Computed values

With r2SCAN+rVV10 with HSE06 band edges, we obtain for monoclinic La₂SiO₅(010) covered by cubic Laves phase NdPt₂(111) (remark: this method failed a lab check: a barrier's change between two metals on one substrate; 4f levels left out) an electron barrier height of 2.25 eV and a hole barrier height of 4.00 eV.